When the (1 0 0) facet of orthorhombic ordered CdSe0.5Te0.5 (Pmn21) (8.9 Å film) is calculated with GGA-PBEsol, the surface energy is 0.3 J/m^2.
We ran HSE on the (1 1 1) facet of cubic Rh3Ru (Pm-3m) (8.7 Å film) (remark: doubtful: it includes the strain energy of another functional's geometry) and found that its surface energy is 2.4 J/m^2.
When the (1 0 0) facet of orthorhombic GaIn3ScN5 (Imm2) (5.2 Å film) is calculated with GGA-PBEsol (remark: doubtful: the cells may differ in a second way, such as a distortion that only some of them made, so their differences needn't come from the stated change), the surface energy is 1.6 J/m^2.
We ran BLYP on the (100) surface of Hf2Ga2Al (Fdd2) (4.7 Å film) (remark: doubtful: it includes the strain energy of another functional's geometry) and found that its surface energy is 1.1 J/m^2.
We ran SevenNet-l3i5 (machine-learned potential) on the (1 0 0) facet of monoclinic Sn2NiCu2Au (C2/m) (19.5 Å film) and found that its surface energy is 0.5 J/m^2.
We ran DFT-LDA on the (1 0 0) facet of orthorhombic CoFe3Mn (Imm2) (6.0 Å film) (remark: doubtful: it includes the strain energy of another functional's geometry) and found that its surface energy is 3.8 J/m^2.
We ran SevenNet-l3i5 (machine-learned potential) on the (11-20) facet of rhombohedral Eu2PI (R-3m) (4.3 Å film) and found that its surface energy is 0.6 J/m^2.
We ran PET-OMAD-S (machine-learned potential) on the (10-10) surface of MgYZn (P-62m) (12.9 Å film) and found that its surface energy is 1.2 J/m^2.
When the (101) surface of Zr4Ag (I4/m) (10.7 Å film) is calculated with r²SCAN (remark: doubtful: it includes the strain energy of another functional's geometry), the surface energy is 1.9 J/m^2.
We ran optB88-vdW on the (1 0 0) facet of tetragonal Sn5AuSb4 (I4/mmm) (4.2 Å film) (remark: doubtful: it includes the strain energy of another functional's geometry) and found that its surface energy is 0.3 J/m^2.
When the (110) surface of Ir2ZnGa (P4/mmm) (10.6 Å film) is calculated with GGA-PBEsol, the surface energy is 2.1 J/m^2.
When the (1 0 0) facet of tetragonal Ni6RhW (I4/mmm) (9.1 Å film) is calculated with r²SCAN (remark: doubtful: it includes the strain energy of another functional's geometry), the surface energy is 2.6 J/m^2.
When the (10-10) surface of Sc3IrO (R-3c) (5.3 Å film) is calculated with SevenNet-0 (machine-learned potential), the surface energy is 1.0 J/m^2.
When the (1 0 1) facet of tetragonal Al4CuTi5 (P4/mmm) (8.3 Å film) is calculated with EAM (force field), the surface energy is 1.3 J/m^2.
We ran MS-B86bl on the (0001) facet of hexagonal hafnium disilicide (P6222) (11.3 Å film) (remark: doubtful: it includes the strain energy of another functional's geometry) and found that its surface energy is 1.8 J/m^2.
We ran r²SCAN+rVV10 on the (100) surface of YCuBC (P4/nmm) (3.5 Å film) (remark: doubtful: it includes the strain energy of another functional's geometry) and found that its surface energy is 2.1 J/m^2.